Calculated properties

Ga₄Pd₃IrLa₂ in P4̄m2, no. 115 was studied in r2SCAN, where its Ir–Ga nearest-neighbor distance equals 2.52 Å, its Pd–Ga nearest-neighbor distance equals 2.52 Å and its La–Pd nearest-neighbor distance equals 3.32 Å.
Within r2SCAN, ScCuSrS₃ in C2/m, no. 12 is found to have a Cu–S nearest-neighbor distance of 2.31 Å, a Sc–S nearest-neighbor distance of 2.58 Å and a Sr–S nearest-neighbor distance of 2.89 Å.
Within r2SCAN+rVV10, C8H18N12 in P-1 is found to have a H–N nearest-neighbor distance of 1.02 Å, a C–H nearest-neighbor distance of 1.09 Å, a shortest N–N distance of 1.28 Å and a C–N nearest-neighbor distance of 1.34 Å.
Within r2SCAN, TiNi5Zn2 in I4/mmm is found to have a Ni–Zn nearest-neighbor distance of 2.49 Å, a shortest Ni–Ni distance of 2.52 Å and a Ti–Ni nearest-neighbor distance of 2.52 Å.
Within r2SCAN, HfNpSr₂S₆ in P2₁/c, no. 14 is found to have a Hf–S nearest-neighbor distance of 2.53 Å, a Np–S nearest-neighbor distance of 2.67 Å and a Sr–S nearest-neighbor distance of 2.99 Å.
UCo₂Ag₂S₆ in C2/m, no. 12 was studied in r2SCAN, where its Co–S nearest-neighbor distance equals 2.30 Å, its U–S nearest-neighbor distance equals 2.64 Å and its Ag–S nearest-neighbor distance equals 2.67 Å.
PdLi₂K₃F₉ in P3̄m1, no. 164 was studied in r2SCAN, where its Li–F nearest-neighbor distance equals 1.82 Å, its Pd–F nearest-neighbor distance equals 1.92 Å and its K–F nearest-neighbor distance equals 2.70 Å.
Within r2SCAN, IrSrB in Cmce, no. 64 is found to have an Ir–B nearest-neighbor distance of 2.06 Å and a Sr–B nearest-neighbor distance of 3.20 Å.
Within r2SCAN, Mg3Ga11 in Immm is found to have a shortest Ga–Ga distance of 2.55 Å and a Mg–Ga nearest-neighbor distance of 2.98 Å.
Within r2SCAN+rVV10, TaGaOBr₄ in C2, no. 5 is found to have a Ta–O nearest-neighbor distance of 1.85 Å, a Ta–Br nearest-neighbor distance of 2.54 Å and a Ga–Br nearest-neighbor distance of 3.05 Å.
Within r2SCAN, Pb₂V₂O₁₁Se₂ in P1̄, no. 2 is found to have a V–O nearest-neighbor distance of 1.61 Å, a Se–O nearest-neighbor distance of 1.68 Å and a Pb–O nearest-neighbor distance of 2.38 Å.
Within r2SCAN, Pa₂S₅ in C2/c, no. 15 is found to have a Pa–S nearest-neighbor distance of 2.61 Å.